Simulation summary

r2SCAN+SOC predicts that white tin (elemental tin) (remark: doubtful: it includes the strain energy of another functional's geometry) has a total energy with respect to the diamond structure of 121.6 meV atom⁻¹.